{"compound": "BPSG dielectric containing three boron and two phosphorus atoms per 14 silicon atoms (represented by Si₂₈B₆P₄O₇₅)", "system": "one CO molecule, at one cell's bottleneck, in a ring of 7 Si, 1 B, 2 P and 10 O atoms, centred 2.2 Å from the nearest atom of the undisturbed glass, closest contact C to O 2.55 Å", "method": "transition-state theory on r2SCAN+rVV10", "remark": "not checked against measurements; the glass is a bond-switching model; uncertain by an order of magnitude or more; a real film may be far more permeable", "decimal logarithm of the permeability P (mol m⁻¹ s⁻¹ Pa⁻¹) of that simulation cell in the dilute-gas limit at 25 °C": -38.2, "decimal logarithm of the permeability P (mol m⁻¹ s⁻¹ Pa⁻¹) of that simulation cell in the dilute-gas limit at 200 °C": -29.8, "decimal logarithm of the permeability P (mol m⁻¹ s⁻¹ Pa⁻¹) of that simulation cell in the dilute-gas limit at 400 °C": -25.4, "decimal logarithm of the permeability P (mol m⁻¹ s⁻¹ Pa⁻¹) of that simulation cell in the dilute-gas limit at 900 °C": -21.0}
{"compound": "carbon-bridged OSG (SiCOH) with bridging CH₂:O = 1:3 (model Si₃₂C₁₆O₄₈H₃₂)", "system": "one NH3 molecule, at one cell's bottleneck, centred 1.67 Å from the nearest atom of the undisturbed glass, closest contact H to O 2.08 Å", "method": "transition-state theory on r2SCAN+rVV10", "remark": "not checked against measurements; the glass is a bond-switching model; uncertain by an order of magnitude or more; a real film may be far more permeable", "decimal logarithm of the permeability P (mol m⁻¹ s⁻¹ Pa⁻¹) of that simulation cell in the dilute-gas limit at 200 °C": -15.8, "decimal logarithm of the permeability P (mol m⁻¹ s⁻¹ Pa⁻¹) of that simulation cell in the dilute-gas limit at 400 °C": -15.4}
{"compound": "amorphous SiO₂ network averaging 1/6 OH group per Si atom (model stoichiometry Si₃₆O₇₅H₆)", "system": "one H2O molecule", "method": "transition-state theory on r2SCAN on r2SCAN+rVV10 geometries", "remark": "not checked against measurements; the glass is a bond-switching model; uncertain by an order of magnitude or more; a real film may be far more permeable; in some cells a lower path may be missing", "log10 of the permeability coefficient in mol/(m·s·Pa) at infinite dilution and 200 °C, median over 5 simulation cells": -19.7, "log10 of the permeability coefficient in mol/(m·s·Pa) at infinite dilution and 400 °C, median over 5 simulation cells": -18.4}
{"compound": "porous organosilicate glass (SiCOH) with two methyl groups to three Si (modelled as Si27C18O45H54)", "system": "one HF molecule, at one cell's bottleneck, centred 2.56 Å from the nearest atom of the undisturbed glass, closest contact H to H 1.92 Å", "method": "transition-state theory on r2SCAN+rVV10", "remark": "not checked against measurements; the glass is a bond-switching model; may hold only below about 10^4 Pa; a lower path may be missing; uncertain by an order of magnitude or more; a real film may be far more permeable", "decimal logarithm of the permeability P (mol m⁻¹ s⁻¹ Pa⁻¹) of that simulation cell in the dilute-gas limit at 25 °C": -10.8}
{"compound": "amorphous SiOCN with 11% H (modelled as Si40O40N18C10H14)", "system": "one NO molecule", "method": "transition-state theory on PBE0-D3(BJ) on r2SCAN+rVV10 geometries", "remark": "not checked against measurements; the glass is a bond-switching model; the search can miss sites where the gas takes an electron or reacts; uncertain by an order of magnitude or more; a real film may be far more permeable; in some cells the top is approximate, as no saddle converged, or the gas only turns or shifts at the saddle", "log10 of the permeability coefficient in mol/(m·s·Pa) at infinite dilution and 200 °C, median over 5 simulation cells": -21.5, "log10 of the permeability coefficient in mol/(m·s·Pa) at infinite dilution and 400 °C, median over 5 simulation cells": -19.6}
{"compound": "hydrogenated amorphous silicon carbonitride (SiCN:H) with 39% H (modelled as Si36N22C28H54)", "system": "one H2O molecule", "method": "transition-state theory on rev-vdW-DF2 on r2SCAN+rVV10 geometries", "remark": "not checked against measurements; the glass is a bond-switching model; may hold only below about 10^3 Pa; for the intact gas, which may also react with the glass; uncertain by an order of magnitude or more; a real film may be far more permeable", "log10 of the permeability coefficient in mol/(m·s·Pa) at infinite dilution and 25 °C, median over 5 simulation cells": -17.8}
{"compound": "organosilicate glass (SiCOH) with CH3/Si = 1/3 (Si₃₀C₁₀O₅₅H₃₀ model)", "system": "one Cl2 molecule", "method": "transition-state theory on r2SCAN on r2SCAN+rVV10 geometries", "remark": "not checked against measurements; the glass is a bond-switching model; uncertain by an order of magnitude or more; a real film may be far more permeable; in some cells a lower path may be missing, or the top is approximate, as no saddle converged", "log10 of the permeability coefficient in mol/(m·s·Pa) at infinite dilution and 200 °C, median over 5 simulation cells": -24.9, "log10 of the permeability coefficient in mol/(m·s·Pa) at infinite dilution and 400 °C, median over 5 simulation cells": -22.0}
{"compound": "a-SiO₂ (normal density, bond-switching model)", "system": "one Kr atom, at one cell's bottleneck, in a ring of 10 Si and 10 O atoms, centred 2.59 Å from the nearest atom of the undisturbed glass, closest contact Kr to O 2.85 Å", "method": "transition-state theory on r2SCAN+rVV10", "remark": "this method missed its lab check on average over such films; the glass is a bond-switching model; uncertain by an order of magnitude or more; this model of silica is too open, and so too permeable", "decimal logarithm of the permeability P (mol m⁻¹ s⁻¹ Pa⁻¹) of that simulation cell in the dilute-gas limit at 25 °C": -25.9, "decimal logarithm of the permeability P (mol m⁻¹ s⁻¹ Pa⁻¹) of that simulation cell in the dilute-gas limit at 200 °C": -21.6, "decimal logarithm of the permeability P (mol m⁻¹ s⁻¹ Pa⁻¹) of that simulation cell in the dilute-gas limit at 400 °C": -19.4, "decimal logarithm of the permeability P (mol m⁻¹ s⁻¹ Pa⁻¹) of that simulation cell in the dilute-gas limit at 900 °C": -17.1}
{"compound": "hydrogenated amorphous silicon carbide (SiC:H) with 42% H (modelled as Si40C44H60)", "system": "one CO2 molecule, at one cell's bottleneck, centred 1.73 Å from the nearest atom of the undisturbed glass, closest contact O to H 2.02 Å", "method": "transition-state theory on r2SCAN+rVV10", "remark": "not checked against measurements; the glass is a bond-switching model; for the intact gas, which may also react with the glass; uncertain by an order of magnitude or more; a real film may be far more permeable", "decimal logarithm of the permeability P (mol m⁻¹ s⁻¹ Pa⁻¹) of that simulation cell in the dilute-gas limit at 25 °C": -35.2, "decimal logarithm of the permeability P (mol m⁻¹ s⁻¹ Pa⁻¹) of that simulation cell in the dilute-gas limit at 200 °C": -28.2, "decimal logarithm of the permeability P (mol m⁻¹ s⁻¹ Pa⁻¹) of that simulation cell in the dilute-gas limit at 400 °C": -24.5}
{"compound": "amorphous silicon oxycarbide with 9% C and no H (modelled as Si42C10O64)", "system": "one Ar atom, at one cell's bottleneck, in a ring of 10 Si, 1 C and 9 O atoms, centred 2.33 Å from the nearest atom of the undisturbed glass, closest contact Ar to O 2.57 Å", "method": "transition-state theory on r2SCAN+rVV10", "remark": "not checked against measurements; the glass is a bond-switching model; may hold only below about 10^5 Pa; uncertain by an order of magnitude or more; a real film may be far more permeable", "decimal logarithm of the permeability P (mol m⁻¹ s⁻¹ Pa⁻¹) of that simulation cell in the dilute-gas limit at 25 °C": -29.7}
{"compound": "HfSiO₄ in the amorphous state", "system": "one Kr atom, at one cell's bottleneck, in a ring of 1 Hf, 5 Si and 6 O atoms, centred 1.86 Å from the nearest atom of the undisturbed glass, closest contact Kr to O 2.58 Å", "method": "transition-state theory on r2SCAN+rVV10", "remark": "not checked against measurements; a learned potential made the glass; uncertain by an order of magnitude or more; a real film may be far more permeable", "decimal logarithm of the permeability P (mol m⁻¹ s⁻¹ Pa⁻¹) of that simulation cell in the dilute-gas limit at 25 °C": -65.0, "decimal logarithm of the permeability P (mol m⁻¹ s⁻¹ Pa⁻¹) of that simulation cell in the dilute-gas limit at 200 °C": -46.3, "decimal logarithm of the permeability P (mol m⁻¹ s⁻¹ Pa⁻¹) of that simulation cell in the dilute-gas limit at 400 °C": -36.9, "decimal logarithm of the permeability P (mol m⁻¹ s⁻¹ Pa⁻¹) of that simulation cell in the dilute-gas limit at 900 °C": -27.3}
{"compound": "organosilicate glass (SiCOH) with CH3/Si = 1 (Si₂₂C₂₂O₃₃H₆₆ model)", "system": "one HCl molecule, at one cell's bottleneck, centred 1.94 Å from the nearest atom of the undisturbed glass, closest contact H to O 1.60 Å", "method": "transition-state theory on r2SCAN+rVV10", "remark": "not checked against measurements; the glass is a bond-switching model; a lower path may be missing; uncertain by an order of magnitude or more; a real film may be far more permeable", "decimal logarithm of the permeability P (mol m⁻¹ s⁻¹ Pa⁻¹) of that simulation cell in the dilute-gas limit at 200 °C": -19.2, "decimal logarithm of the permeability P (mol m⁻¹ s⁻¹ Pa⁻¹) of that simulation cell in the dilute-gas limit at 400 °C": -18.0}